{"formula": "CoSi2(001)/Si(001) interface with 1/2 ML of Co and Sb substituted for Si", "case": "1.69×10¹⁴ cm⁻²", "xc": "r2SCAN", "remark": "the contact is strongly strained; an idealized interface; this method failed its lab check", "site energy w.r.t. the main interface site (substitutional, bulk-like Si) [eV]": 0.90, "substitutional impurity energy in the seventh atomic plane of silicon, referenced to the principal interface site [eV]": 0.77, "E_rel (substitutional, Si atomic layer 3, main interface site = 0) [eV]": 0.39, "solute energy relative to the main interface site (Si site, second atomic layer on the Si side) [eV]": 0.24, "relative energy when substituting for Si in the first Si atomic layer (main interface site = 0) [eV]": 0.14, "solute energy relative to the main interface site (substituted for Si, second atomic layer on the CoSi2 side) [eV]": 0.00}
{"formula": "BeO2H2(011)/tetragonal GeO2(100) junction", "xc": "r2SCAN+rVV10 with HSE06 band edges", "VBM of BeO2H2 relative to GeO2 [eV]": 0.34, "CBM of BeO2H2 relative to GeO2 [eV]": 4.20}
{"formula": "YOF(0001) (rhombohedral oxyfluoride type) covered by NiAl(110)", "xc": "r2SCAN+rVV10 with HSE06 band edges", "φ_Bn [eV]": 2.54}
{"formula": "AlP(001)–V interface", "xc": "r2SCAN with HSE06 band edges", "remark": "this method failed a lab check: a barrier's change between two contacts on one III–V crystal; this method failed a lab check: a barrier's change between two nitrides or other such compounds on Si or Ge", "φ_Bn [eV]": 0.72, "φ_Bp [eV]": 1.53}
{"formula": "PtSeS on GaSe", "xc": "r2SCAN+rVV10 with HSE06 band edges", "CBM of PtSeS relative to GaSe [eV]": -1.177}
{"formula": "InSb(110)/Sr3Ti2O7(001) stack", "xc": "r2SCAN+rVV10", "work of separation W_sep [J/m2]": 0.41, "shortest nearest-neighbour distance across the interface [Å]": 2.10, "interface dipole potential step ΔV [eV]": 1.82}
{"formula": "Y3Ge4(001)/GeSb2Te4(0001) stack", "xc": "r2SCAN+rVV10", "remark": "this method failed a lab check: work of separation", "work of separation W_sep [J/m2]": 1.02}
{"formula": "Ag(111) on BAs(110) (zinc blende structure)", "xc": "r2SCAN+rVV10", "equilibrium interfacial distance d_0 [Å]": 2.10}
{"formula": "Si(111)–NbCr2 interface", "xc": "r2SCAN", "energy per unit interface area [J/m2]": 0.21}
{"formula": "Fd-3m Gd2Sn2O7(110) on F-43m CdS(110)", "xc": "r2SCAN+rVV10 with HSE06 band edges", "remark": "4f levels left out", "VBM of Gd2Sn2O7 relative to CdS [eV]": -0.81, "CBM of Gd2Sn2O7 relative to CdS [eV]": 1.64}
{"formula": "cubic ZnS(110)/RbLuS2(0001) junction", "xc": "r2SCAN+rVV10 with HSE06 band edges", "VBM of ZnS relative to RbLuS2 [eV]": -3.22, "CBM of ZnS relative to RbLuS2 [eV]": -3.05}
{"formula": "InGaP2(001)–LaSi2 interface", "xc": "r2SCAN", "energy per unit interface area [J/m2]": -0.18}
{"formula": "NiSi on AlGaN2(0001)", "xc": "r2SCAN", "energy per unit interface area [J/m2]": 1.50}
{"formula": "CaZrO3(001) (orthorhombic perovskite type) covered by Co(0001)", "xc": "r2SCAN+rVV10", "remark": "this method failed a lab check: a work of adhesion's change between two substrates", "work of separation W_sep [J/m2]": 1.41, "effective work of adhesion min(W_sep, 2γ_metal) [J/m2]": 1.41, "Young contact angle θ_Y [°]": 117}
{"formula": "crystalline TiWN2 on amorphous ZrO2 with 2 O/nm² between them", "xc": "r2SCAN", "remark": "a learned potential made the glass", "vacuum WF of the gate electrode with the dielectric removed [eV]": 4.613, "rigid work of separation [J/m2]": 3.612}
{"formula": "Tc gate electrode on a-HfO2", "xc": "r2SCAN with HSE06 band edges", "remark": "a learned potential made the glass; doubtful", "φ_Bp [eV]": 3.826}
{"formula": "AlGaN2(0001)–ZrGa interface", "xc": "r2SCAN with HSE06 band edges", "remark": "this method failed its lab check", "φ_Bn [eV]": -0.07, "φ_Bp [eV]": 4.26}
{"formula": "GaSb(100)–LaSn3 interface", "xc": "r2SCAN with HSE06 band edges", "remark": "this method failed its lab check", "φ_Bn [eV]": 0.23, "φ_Bp [eV]": 0.31}
{"formula": "SiGe(100)–NbB2 interface", "xc": "r2SCAN", "energy per unit interface area [J/m2]": 1.52}
{"formula": "ZnO(0001)–Ti2Pd3 interface", "xc": "r2SCAN with HSE06 band edges", "remark": "this method failed its lab check", "φ_Bn [eV]": -0.32, "φ_Bp [eV]": 2.82}
{"formula": "4H-SiC(0001)–NiB interface", "xc": "r2SCAN", "energy per unit interface area [J/m2]": 1.57}
{"formula": "Ti5Si3(0001)/Si0.5Ge0.5(111) interface with S substituted for Ge or Si", "case": "1.88×10¹⁴ cm⁻²", "xc": "HSE06", "remark": "another sort of site lies lower; the contact is strongly strained; a lone dopant may differ; an idealized interface; the same calculation in r2SCAN failed its lab check", "bulk-to-interface segregation energy ΔE_seg (Si0.5Ge0.5 bulk reference) [eV]": -3.45, "bulk-to-interface segregation energy ΔE_seg (Ti5Si3 bulk reference) [eV]": -1.58, "ΔE for solute transfer (bulk Si0.5Ge0.5 → bulk Ti5Si3) [eV]": -1.87}
{"formula": "HfSi2(021) deposited on RbSmS2(0001)", "xc": "r2SCAN+rVV10 with HSE06 band edges", "remark": "this method failed a lab check: a barrier's change between two metals on one substrate; 4f levels left out", "φ_Bn [eV]": 2.84, "φ_Bp [eV]": 0.25}
{"formula": "ZnSiAs2(101)/CuAlSe2(101) junction, coincidence cell 2", "xc": "r2SCAN+rVV10 with dielectric-dependent hybrid r2SCAN band edges", "remark": "this method missed its lab check", "VBM of ZnSiAs2 relative to CuAlSe2 [eV]": 1.00, "CBM of ZnSiAs2 relative to CuAlSe2 [eV]": 0.21}
{"formula": "MgB2(10−11) (aluminium diboride type) covered by Na(110)", "xc": "r2SCAN+rVV10", "work of separation W_sep [J/m2]": 1.04, "effective work of adhesion min(W_sep, 2γ_metal) [J/m2]": 0.53, "Young contact angle θ_Y [°]": 0, "equilibrium interfacial distance d_0 [Å]": 2.28}
{"formula": "c-BN(110)–ErGa3 interface", "xc": "r2SCAN with HSE06 band edges", "remark": "this method failed its lab check; 4f levels left out", "φ_Bn [eV]": 2.41, "φ_Bp [eV]": 3.37}
{"formula": "crystalline Ru3Pt gate electrode on a-Al2O3, with 4.5 interfacial O atoms per nm²", "xc": "r2SCAN", "remark": "a learned potential made the glass", "vacuum WF of the gate electrode with the dielectric removed [eV]": 6.020, "rigid work of separation [J/m2]": 1.958}
{"formula": "GaN(11−20) (wurtzite type) covered by Co(0001)", "xc": "r2SCAN+rVV10", "equilibrium interfacial distance d_0 [Å]": 1.86}
{"formula": "crystalline MoC gate electrode on a-Al2O3, with 2 interfacial O atoms per nm²", "xc": "r2SCAN", "remark": "a learned potential made the glass; this method failed its lab check", "effective metal work function [eV]": 4.241}
{"formula": "Pnma NiSi(001) on Pm-3m MgAu(110)", "xc": "r2SCAN+rVV10", "work of separation W_sep [J/m2]": 2.18, "shortest nearest-neighbour distance across the interface [Å]": 2.42, "contact potential difference Φ(NiSi) − Φ(MgAu) [eV]": 0.47}
{"formula": "ScNi2(111)/PtCoO2(0001) stack", "xc": "r2SCAN+rVV10", "work of separation W_sep [J/m2]": 6.80, "shortest nearest-neighbour distance across the interface [Å]": 2.56, "contact potential difference Φ(ScNi2) − Φ(PtCoO2) [eV]": -1.46}
{"formula": "KErTe2(11-20)/Cu2SnS3(010) stack", "xc": "r2SCAN+rVV10", "work of separation W_sep [J/m2]": 0.66, "shortest nearest-neighbour distance across the interface [Å]": 2.70, "interface dipole potential step ΔV [eV]": -1.06}